Simulation summary

cubic rhodium aluminide (RhAl) (Pm-3m), Ga substituting for Al at the (110) antiphase boundary, 1/2[1-11] shift, after a sideways translation away from the ideal geometry / RPBE on r2SCAN geometries (remark: not checked against measurements) / segregation energy at the site closest to the fault plane (negative = bound) -0.218 eV